Calculated properties

| Crystal | Case | Method | Length of the shortest bond between central Sc and ligand O [Å] | Longest center-to-ligand Sc–O distance [Å] | Smallest O–Sc–O bond angle [degrees] | Largest ∠O–Sc–O [degrees] |
|---|---|---|---|---|---|---|
| gaseous Sc(OEt)3⁺ | doublet, cation of: triethoxoscandium | ωB97X-D3(BJ) | 1.815 | 2.163 | 108 | 120 |